Simulation summary

crystal & method & formation energy [eV per atom] \\
\hline
AuCu3-type YIn3 & DFT (PBEsol) & -0.49 \\